Computed values

Formula  Space group  Theory  Lowest q = 0 optical phonon frequency ν_opt (minus sign if imaginary) [cm⁻¹]
IrNiGeSi  Pm  PET-OMat-S (machine-learned potential)  82.10